Compound; Symmetry; System; Functional; Remark; Result
adsorbate-free β-Si3N4(0001); -; "Si atom (in H6NSi3; bonded to 2 H and N, and to N of the surface; Si-N 1.72 Å, Si-surface N 1.69 Å) of reacted trisilylamine (split into H6NSi3 (on N and Si) and 3 × H (on Si)), surface concentration Γ = 0.67 nm⁻²"; PBEsol ΔSCF on r²SCAN+rVV10 geometries; "not checked against measurements; the surface is metastable, as it has a lower form; other products may be lower"; Si 2p3/2 core-level shift with respect to gaseous SiH3(NSi2H6) (its Si bound to 3 H and N) 0.63 eV
the aqueous cleavage of the Si-O bond of Si(OSiH3)3-OSiH3 (a cluster model of SiO2) by HO2⁻ (keeping its O-O bond); -; 3 further explicit waters, etchant at 1 mol/L, associative path; ωB97M-V/SMD//B3LYP-D4; this method missed its lab check; "relative electronic energy of the pre-reactive complex (separated reactants set to zero) -31.9 kJ/mol; TS1 electronic energy relative to the free reactants (Si-O bond forms) -36.0 kJ/mol; electronic energy of the adduct intermediate relative to the separated reactants -78.3 kJ/mol; relative electronic energy of transition state 2 (Si-O scission and H transfer, separated reactants as zero) -23.2 kJ/mol; electronic energy of the post-reaction complex with respect to the separated reactants -50.2 kJ/mol"
unmodified titanium (0001); -; ordered monolayer of the carboxylic acid C7H6O2 (R-COOH → RCOO* + ½ H2, R = phenyl), coverage 3.85 molecules nm⁻², 2 per surface cell; rev-vdW-DF2; "this kind of calculation missed its lab check; r2SCAN+rVV10's magnetism here may be an artefact; a carboxylate has bent over, and binds through its carbon too; without spin, though the layer may be magnetic"; height of the monolayer's topmost atom above that of the uncoated surface, excluding hydrogen atoms 5.8 angstrom
missing silicon atom near the interface of pseudomorphic Si0.5Ge0.5 on Si(001); -; site with 4 bonded Si neighbours, 7.5 Å into Si from interface 1; hybrid DFT (HSE06); one site in one model; "total spin magnetization in charge state -2 0.00 μ_B; nearest Si–Si spacing across the vacancy for q = -2 2.63 angstrom"
4H-SiC; -; pair made of a magnesium-for-silicon substitution and a chlorine-for-carbon substitution, 4H polytype, charge 0, spin 1/2, on the hexagonal site of C and the quasi-cubic site of Si, about C1 symmetry, nucleus: C with 4 Si at 1.83 to 1.90 Å, 1.83 Å from the atom with the most spin, the higher in isotropic coupling's size of 2 such; r²SCAN on HSE06 geometries; in a test radical the isotropic part was over 25% off the all-electron value; "isotropic HFCC for ¹³C 31.6 MHz; dipolar ¹³C hyperfine coupling constant T (A∥ = a_iso + 2T) 2.26 MHz"
As monovacancy near the interface of HfO2-capped, Ga-terminated GaAs(001); -; GaAs side of interface 1 (upper cation-terminated (001) face, against HfO2), 4.7 Å deep, coordinated by 4 Ga; HISS; "one site in one model; one charge is only metastable; the same calculation in HSE06 missed its lab check"; Fermi level position above the GaAs VBM where the stable charge state changes between +2 and +1 -0.05 eV
ZrB2; P6/mmm; titanium hopping between interstitial positions; RPBE on r²SCAN geometries; "not checked against measurements; may not be converged with the cell's size; a lower path may be missing"; solution energy at the highest saddle point, relative to bulk Ti 11.65 eV
adsorbed O2 on bare Cu(110); -; coverage 0.93 per nm², reacted: split into 2 × O (on Cu), 1 O-O bond opened; r²SCAN+rVV10; "this method missed its lab check; other products may be lower"; adsorption energy of the reacted state relative to the gas-phase molecule (negative if exothermic) -3.95 eV